Within DFT-LDA, beta-sulfate of potash (remark: the highest polar mode's) is found to have a TO phonon frequency at Γ of 1169 cm⁻¹.
Ca12Al14O33 (space group I-4) was studied in r2SCAN+rVV10 (remark: the highest polar mode's), where its TO phonon frequency at Γ equals 939 cm⁻¹.
Within SCAN, zinc blende ZnTe is found to have a TO phonon frequency at Γ of 178 cm⁻¹. As measured, it has a zone-centre TO phonon of 182 cm⁻¹.
potassium triniobate (space group Cmcm, #63) was studied in BLYP (remark: the highest polar mode's), where its TO phonon frequency at Γ equals 942 cm⁻¹.